Simulation summary

Si: the Si(001) surface with 1 B, 1 P and 1 H added, and 1 Si removed, structure b841d4; PBEsol; relative energy (starting structure = 0): -0.20 eV